Simulation summary

| crystal | system | functional | remark | ΔE (main interface site → interfacial interstitial site) [eV] | ΔE (interstitial in Ti5Si3 interior minus main interface site) [eV] | energy at the Si site in bulk Ti5Si3 relative to the main interface site [eV] |
|---|---|---|---|---|---|---|
| S-doped Ti5Si3(0001)/Si(111) interface (S on Si site) | 1.95×10¹⁴ cm⁻² | r2SCAN | another sort of site lies lower; the contact is strongly strained; a lone dopant may differ; an idealized interface; this method failed its lab check | -0.73 | -1.44 | 1.51 |